Simulation summary

Q: What does PBE+D3(BJ) give for Ti₂Se₂STe (space group P3m1) (under 2 GPa pressure)?
A: The DOS at EF is 0.574 states/eV per atom.

Q: What does PBEsol give for Ta₂NbN₃ (space group P6̄2m) (under 4 GPa pressure)?
A: The DOS at EF is 0.122 states/eV per atom.

Task: estimate the LDA result for SnWS₃Se (space group P3m1).
Answer: DOS at EF 0.363 states/eV per atom

Task: estimate the PBEsol result for AlBiFe2O6 (space group R3).
Answer: DOS at EF 0.538 states/eV per atom, spin polarisation near the Fermi level -100 % and maximum local spin moment 3.640 Bohr magnetons

Task: estimate the LDA result for PdNiGe₂ (space group Pmn2₁).
Answer: DOS at EF 0.300 states/eV per atom

Task: estimate the PBEsol result for Ir2TlPb2 (space group P-3m1) (+2.4% uniaxial strain along [0001], other dimensions held).
Answer: DOS at EF 0.334 states/eV per atom, strain-induced change in total energy 5.599 meV atom⁻¹ and stress along the uniaxial loading direction (positive for tension) 3.393 GPa

Task: estimate the LDA result for TiTa (space group Cmmm).
Answer: DOS at EF 1.732 states/eV per atom and average band velocity magnitude at EF 3.694 10⁵ m/s

Q: What does LDA give for Sb (space group Fm3̄m)?
A: The DOS at EF is 0.690 states/eV per atom and the average band velocity magnitude at EF is 14.07 10⁵ m/s.

Task: estimate the revPBE result for LuZrPtAu₃ (space group Cm) (under 4 GPa pressure).
Answer: DOS at EF 0.356 states/eV per atom

Q: What does r2SCAN+rVV10 give for HfSeTe (space group P3m1) (under 2 GPa pressure)?
A: The DOS at EF is 0.079 states/eV per atom.

Task: estimate the PBEsol+SOC result for cubic NbN (remark: doubtful).
Answer: DOS at EF 0.484 states/eV per atom and average band velocity magnitude at EF 8.317 10⁵ m/s

Q: What does optB88-vdW give for Ta2O3Se (space group P3m1)?
A: The DOS at EF is 1.412 states/eV per atom.

Task: estimate the LDA result for MnWCoNi (space group Fmmm) ((001) biaxial strain, ε = -0.75%).
Answer: DOS at EF 1.365 states/eV per atom, strain-induced change in total energy 2.444 meV atom⁻¹ and mean in-plane stress σ∥ (positive = tensile) -4.621 GPa

Q: What does PBEsol give for Pt₂Cu₂InAl (space group P6̄m2)?
A: The DOS at EF is 0.299 states/eV per atom.

Task: estimate the PBE result for FePdAgIn (space group F4̄3m) (under 2 GPa pressure).
Answer: DOS at EF 0.629 states/eV per atom, average band velocity magnitude at EF 4.342 10⁵ m/s, spin polarisation near the Fermi level -49.05 % and maximum local spin moment 2.985 Bohr magnetons

Q: What does PBEsol give for Mo4HgPb (space group C2/m) (at 6 GPa)?
A: The DOS at EF is 0.682 states/eV per atom.